Computed values

BaSr5Mg4 (P4/mmm), neutral Sr interstitial, 40-atom cell, from the pure elements | DFT (PBEsol) | formation energy E_f: 1.67 eV
Ta4Ru2NiPdSn4 (I-4) | BEEF-vdW (remark: doubtful: it includes the strain energy of another functional's geometry) | E_f: -0.14 eV atom⁻¹
Ag2CdGeSeTe3(010) (Cm), 4.4 Å thick film | DFT (PBEsol) | IP: 5.25 eV
TaCr3Al2C2 (P3m1) | r²SCAN+rVV10 | near-Fermi-level density of states (DOS, window half-width ≈ 0.4 eV): 0.667 states/eV per atom
AgZn3GaS5 (P1), In on the Zn site (site 4 of 6), 1-in-12 replacement | r2SCAN meta-GGA | net magnetic moment of the simulation cell (spin only): 0.930 Bohr magnetons | highest spin moment of any atom: 0.226 Bohr magnetons
Sb2AsS2, neutral missing Sb atom (3-fold site) in a sheet, 30-atom host supercell | r2SCAN meta-GGA | calculated widest band gap in the vicinity of the Fermi level: 0.784 eV | calculated energy gap between occupied and unoccupied states: 0.000 eV
Zr3AlO (Cmcm), neutral Al interstitial, 30-atom cell, from the pure elements | PET-MAD-S 1.6 (machine-learned potential) | formation energy E_f: 3.20 eV
Ca2Ni3CuSi2(11-20) (P3m1), 7.9 Å thick film | HSE12s (remark: doubtful: it includes the strain energy of another functional's geometry) | surface formation energy: 1.40 J m⁻²
Zr2TiCu(110) (P4/mmm), 10.8 Å thick film | PBEsol+SOC (remark: doubtful) | near-Fermi-level density of states (DOS, window half-width ≈ 0.2 eV): 1.353 states/eV per atom
TaNbRu6 (P4/mmm) | WC | near-Fermi-level density of states (DOS, window half-width ≈ 0.4 eV): 1.117 states/eV per atom
Ru2PtNi(11-20) (R3m), 8.0 Å thick film | r2SCAN meta-GGA | surface formation energy: 2.57 J m⁻²
Ba2SrB2O6 (R-3m), Pb on the Sr site, 1-in-4 replacement | PBEsol0 | calculated widest band gap in the vicinity of the Fermi level: 5.439 eV | calculated energy gap between occupied and unoccupied states: 5.439 eV
LiBaBi (P6_3/mmc) | mBEEF | electron band mass: 0.36 mₑ
Ca2CuFeO3Se (P4/nmm) | DFT (PBEsol) | mean atomic volume: 13.6 Å^3/atom
HgBr2 (P-3m1), isolated sheet, 1L nanosheet | mBEEF | EA: 4.97 eV
La4PdNi (P4/mcc) | DFT (PBEsol) | lattice parameter a: 7.064 Å | lattice constant c: 6.374 Å | volumetric mass density: 7.525 g/cm^3 | mean nearest-neighbour distance: 3.006 Å | minimum nearest-neighbour distance: 2.988 Å
Ta2Si(100) (Pnma), 16.8 Å thick film | DFT (PBEsol) | near-Fermi-level density of states (DOS, window half-width ≈ 0.2 eV): 0.554 states/eV per atom
RbCuZnS2 (Cmme) | HLE16 | electron band mass: 0.45 mₑ
GaNbO4 (I4_1md) | HSEsol | calculated Eg (direct): 3.421 eV
VN (I4_1md) | SevenNet-0 (machine-learned potential) | E_f: -1.06 eV atom⁻¹; vs measured: VN (B1, Fm-3m): formation enthalpy = -217.3 kJ/mol
CsPdO6I(11-20) (P312), 10.3 Å thick film | DFT (PBEsol) | surface formation energy: 1.01 J m⁻²
ordered Mg0.25Zn0.75O (Pmc2_1), S on the O site (site 3 of 4), 1-in-16 replacement | r2SCAN meta-GGA | lattice parameter a: 3.282 Å | unit-cell parameter b: 11.36 Å | lattice constant c: 5.246 Å | average distance from the dopant site to its 4 nearest neighbors: 2.257 Å | change in average atomic volume: 3.495 %
beta-InSe (P63/mmc), Fe substituting for In, 1 in 16 | MACE-MPA-0+D3(BJ) (machine-learned potential) | substitution energy: 1.71 eV
Hg2ZnSTe2(11-20) (P3m1), 6.5 Å thick film | r2SCAN meta-GGA | surface formation energy: 0.21 J m⁻²
Cs2TaF2Br4(110) (C2/m), 12.2 Å thick film | HSE06 hybrid DFT | near-Fermi-level density of states (DOS, window half-width ≈ 0.2 eV): 0.524 states/eV per atom
Sc2MnRh3 (Cmmm), (100) surface, 6.5 Å film | r2SCAN meta-GGA | mean nearest-neighbour distance: 2.668 Å | slab thickness between the outermost nuclei: 4.528 Å | minimum nearest-neighbour distance: 2.601 Å
MnFeHfSi2 (I-4m2), (100) surface, 3.7 Å film | HLE17 (remark: doubtful) | E_vac − EF: 5.07 eV
ordered InGaS1.5Se1.5 (R3) | DFT (PBEsol) | K0: 73 GPa
WMo2Ge6 (Fmmm), (100) surface, 9.3 Å film | r2SCAN meta-GGA | mean nearest-neighbour distance: 2.584 Å | slab thickness between the outermost nuclei: 7.211 Å | minimum nearest-neighbour distance: 2.555 Å
MoAl(001) (Fd-3m), 6.2 Å thick film | DFT (PBEsol) | calculated VBM–CBM gap: 0.00 eV
BaRu2AsP (I4mm), neutral missing As atom, 25-atom host supercell | r2SCAN meta-GGA | mean radial displacement of the defect's first coordination shell (positive outward): 0.000 Å | maximum change in position of a host atom: 0.044 Å
Ni7Al3 (C2/m), neutral Al-on-Ni antisite (site 2 of 4), Ni-rich environment, 30 atoms per supercell | r²SCAN+rVV10 | formation energy E_f: 1.45 eV